Calculated properties

AgCdZnTe3 in C2/m | r²SCAN+rVV10 | ρ: 6.18 g/cc | formation energy ΔEcp relative to the most competing phases: 101 meV per atom | energy of cohesion: 2.55 eV atom⁻¹ | N(EF): 0.35 per eV per atom
SrB2S4 in P21/c | r²SCAN | ρ: 2.97 g/cc | formation energy ΔEcp relative to the most competing phases: -18 meV per atom | energy of cohesion: 4.81 eV atom⁻¹
La4Te3 in I-43d | r²SCAN+rVV10 | ρ: 7.06 g/cc | formation energy ΔEcp relative to the most competing phases: 31 meV per atom | energy of cohesion: 5.04 eV atom⁻¹ | N(EF): 0.33 per eV per atom
PdNiTe3 in P63mc, NSP calculation | r²SCAN+rVV10 | ρ: 8.26 g/cc | energy of cohesion: 3.64 eV atom⁻¹ | N(EF): 0.619 per eV per atom
Y2SiAs4F30 in C2/m | r²SCAN | ρ: 3.66 g/cc | energy of cohesion: 4.24 eV atom⁻¹
dilead trioxide (Pb2O3) in P21/c | r²SCAN | ρ: 9.82 g/cc | formation energy ΔEcp relative to the most competing phases: 9 meV per atom | energy of cohesion: 3.93 eV atom⁻¹ [experiment: density 10.05 g/cm³ (monoclinic)]
Cu2Ba2Te in R-3m | r²SCAN | ρ: 5.50 g/cc | formation energy ΔEcp relative to the most competing phases: 123 meV per atom | energy of cohesion: 3.57 eV atom⁻¹ | N(EF): 0.33 per eV per atom
yttrium oxytelluride (Y2O2Te) in I4/mmm | r²SCAN | ρ: 5.84 g/cc | formation energy ΔEcp relative to the most competing phases: -108 meV per atom | energy of cohesion: 6.49 eV atom⁻¹
Ti3Pb2Sr2O10 in Fmm2 | r²SCAN | ρ: 6.70 g/cc | formation energy ΔEcp relative to the most competing phases: 33 meV per atom | energy of cohesion: 5.93 eV atom⁻¹
Zr5N7 in C2/m | r²SCAN | ρ: 6.31 g/cc | formation energy ΔEcp relative to the most competing phases: 150 meV per atom | energy of cohesion: 6.77 eV atom⁻¹ | N(EF): 0.26 per eV per atom
GaAl3Te6 in P-1 | r²SCAN | ρ: 4.35 g/cc | formation energy ΔEcp relative to the most competing phases: 4 meV per atom | energy of cohesion: 3.24 eV atom⁻¹
Zn2LiNaAs2 in I-42d | r²SCAN | ρ: 4.57 g/cc | formation energy ΔEcp relative to the most competing phases: 85 meV per atom | energy of cohesion: 2.39 eV atom⁻¹